alpha-As2Se3 (uniaxially strained by -3% along [001], zero transverse strain) was studied in MACE-MPA-0+D3(BJ) (machine-learned potential) (remark: doubtful: it relaxed to a cell whose proportions differ from the given one's by over 8%; without LO-TO splitting), where its highest optical phonon frequency at Γ equals 255 cm⁻¹. Ag9Au (P4/mmm, #123) was studied in DFT (PBEsol) (remark: without LO-TO splitting), where its highest optical phonon frequency at Γ equals 174 cm⁻¹. Within r2SCAN+D3(BJ), LuGaAl2O6 (R3m, #160) (remark: without LO-TO splitting) is found to have a highest optical phonon frequency at Γ of 742 cm⁻¹. Ge3SiO8 (Cmmm) was studied in PET-OMAD-S (machine-learned potential) (remark: without LO-TO splitting), where its highest optical phonon frequency at Γ equals 835 cm⁻¹. LaBiO2Te (I4mm, #107) was studied in r2SCAN meta-GGA (remark: without LO-TO splitting), where its highest optical phonon frequency at Γ equals 408 cm⁻¹. Cs2PbSe2O8 (R-3m) was studied in DFT (PBEsol) (remark: without LO-TO splitting), where its highest optical phonon frequency at Γ equals 884 cm⁻¹. Within DFT (PBEsol), ordered Si0.5Ge0.25Sn0.25 (P3m1, #156) (remark: without LO-TO splitting) is found to have a highest optical phonon frequency at Γ of 446 cm⁻¹. Within DFT (PBEsol), K4HClBr2 (P2/m, #10) (+1.5% biaxial strain parallel to (001)) (remark: without LO-TO splitting) is found to have a highest optical phonon frequency at Γ of 460 cm⁻¹. La2Al2Te (R-3m) was studied in DFT (PBEsol) (remark: without LO-TO splitting), where its highest optical phonon frequency at Γ equals 385 cm⁻¹. Within DFT (PBEsol), W2Ta (Cmmm, #65) (remark: without LO-TO splitting) is found to have a highest optical phonon frequency at Γ of 212 cm⁻¹. Zr2Fe2Al (Immm, #71) (+1.5% axial strain in the [100] direction) was studied in EAM (force field) (remark: without LO-TO splitting), where its highest optical phonon frequency at Γ equals 347 cm⁻¹. Au4TeSe5 (I4/m) was studied in DFT (PBEsol) (remark: without LO-TO splitting), where its highest optical phonon frequency at Γ equals 168 cm⁻¹.